First-principles data

According to r2SCAN+rVV10, SiMe3(NHSiMe3) adsorbed on bare Ru(0001) (coverage 0.99 per nm², intact) (remark: at best metastable, as a reacted form is lower in r2SCAN+rVV10) has a net QTAIM charge of the adsorbate of 0.00 e and a ΔΦ of -1.11 eV.